C10H9N3O4 [P-1]; DFT-HSE06; computed energy band gap: 3.34 eV
Mg2Mn3TiS8 [C2/m]; DFT-HSE06; computed energy band gap: 0.00 eV
Fr2PCl7 [Fm-3m]; DFT-HSE06; computed energy band gap: 1.88 eV
Li4CdGe2S7 [Cc]; DFT-HSE06; computed energy band gap: 3.73 eV; vs measured: band gap 3.6 eV (monoclinic, approximate)
Zn3FeCr8S16 [R3m]; DFT-HSE06; computed energy band gap: 1.92 eV
Ba2Cu2ThTe5 [C2/m]; DFT-HSE06; computed energy band gap: 0.71 eV
C14H10N8S2 [P-1]; DFT-HSE06; computed energy band gap: 3.88 eV
BaCaRh4 [F-43m]; DFT-HSE06; computed energy band gap: 0.00 eV
C18H16N4O2S [P1]; DFT-HSE06; computed energy band gap: 3.98 eV
In2ZrS3 [P21/m]; DFT-HSE06; computed energy band gap: 0.30 eV
MnPdRhSe4 [Cm]; DFT-HSE06; computed energy band gap: 0.00 eV
AgBiCoF6 [P-31c]; DFT-HSE06; computed energy band gap: 4.07 eV